Computed values

triclinic Ga10 Ge2 O19 (P1) by r2SCAN -> calculated band gap 2.64 eV
rhombohedral Bi2 Ge1 Te4 (R-3m) by HSE06 -> calculated band gap 1.00 eV; vs measured: band gap = 0.2 eV (0 K)
triclinic yttrium silver gallium oxide (YAg8Ga7O16) (P1) by r²SCANh -> calculated band gap 1.56 eV
tetragonal stannic selenide (I4/mcm) by r²SCAN+rVV10 -> calculated band gap 0.00 eV; vs measured: SnSe2 (phase not stated): band gap = 1.0 eV (single crystal, indirect)
monoclinic Al4 F3 H1 O9 Si2 (Pc) by r2SCAN -> calculated band gap 6.71 eV
cubic magnesium scandium vanadium oxide (Mg7Sc16VO32) (P-43m) by r²SCAN0 -> calculated band gap 3.34 eV
Li7Ta5O16 (P1), no spin by r²SCAN+U -> calculated band gap 2.78 eV
triclinic B6 Ba3 Ge2 O16 (P-1) by DD-r²SCANH with spin-orbit coupling -> calculated band gap 8.24 eV
trigonal As2 Se5 Sn2 (P-3m1) by HSE06+D3 -> calculated band gap 0.26 eV
Tl2SnCl6 (Fm-3m) by HSE06+D3 -> calculated band gap 3.88 eV
tetragonal cobalt(II) niobate (P42/mnm) by HSE06 -> calculated band gap 3.22 eV
monoclinic Cd1 O6 Pb2 Te1 (P21/c) by r2SCAN -> calculated band gap 2.44 eV